Ba7Pt5 [C2/m] by r²SCAN -> avg. Bader charge (Ba) 1.15 e, avg. Bader charge (Pt) -1.62 e
Ca7TaSi2N9 [P21/m] by r²SCAN -> avg. Bader charge (Ca) 1.48 e, avg. Bader charge (Ta) 2.38 e, avg. Bader charge (Si) 3.10 e, avg. Bader charge (N) -2.10 e
CsK2BS3 [Pmmn] by r²SCAN+rVV10 -> avg. Bader charge (Cs) 0.82 e, avg. Bader charge (K) 0.80 e, avg. Bader charge (B) 1.74 e, avg. Bader charge (S) -1.39 e
PdPt3In [Pnma] by r²SCAN -> avg. Bader charge (Pd) -0.01 e, avg. Bader charge (Pt) -0.37 e, avg. Bader charge (In) 1.11 e
C13H9ClN2O2 [P21] by r²SCAN+rVV10 -> avg. Bader charge (C) 0.18 e, avg. Bader charge (H) 0.15 e, avg. Bader charge (O) -1.20 e, avg. Bader charge (N) -0.53 e, avg. Bader charge (Cl) -0.25 e
Mg6Pd5Sb [Immm] by r²SCAN -> avg. Bader charge (Mg) 1.58 e, avg. Bader charge (Pd) -1.64 e, avg. Bader charge (Sb) -1.32 e
Y4N2S [C2/m] by r²SCAN -> avg. Bader charge (Y) 1.53 e, avg. Bader charge (N) -2.09 e, avg. Bader charge (S) -1.71 e
zinc aluminum selenide (ZnAl2Se4) [P-42m] by r²SCAN -> avg. Bader charge (Zn) 0.82 e, avg. Bader charge (Al) 2.22 e, avg. Bader charge (Se) -1.31 e
C7H8N2O3 [Pnma] by r²SCAN+rVV10 -> avg. Bader charge (C) 0.27 e, avg. Bader charge (H) 0.18 e, avg. Bader charge (O) -0.76 e, avg. Bader charge (N) -0.53 e
BaPaTaO6 [P-31c] by r²SCAN -> avg. Bader charge (Ba) 1.70 e, avg. Bader charge (Pa) 2.94 e, avg. Bader charge (Ta) 2.98 e, avg. Bader charge (O) -1.27 e
CaY2ZrN4 [P2/m] by r²SCAN -> avg. Bader charge (Ca) 1.42 e, avg. Bader charge (Y) 1.95 e, avg. Bader charge (Zr) 2.28 e, avg. Bader charge (N) -1.90 e
Dy3Fe2Si3 [Cmcm] by r²SCAN -> avg. Bader charge (Dy) 1.45 e, avg. Bader charge (Fe) -0.33 e, avg. Bader charge (Si) -1.23 e
FeRh2 [P-3m1] by r²SCAN -> avg. Bader charge (Fe) 0.55 e, avg. Bader charge (Rh) -0.27 e
Hf2CrNi [P4/mmm] by r²SCAN -> avg. Bader charge (Hf) 1.08 e, avg. Bader charge (Cr) -0.81 e, avg. Bader charge (Ni) -1.35 e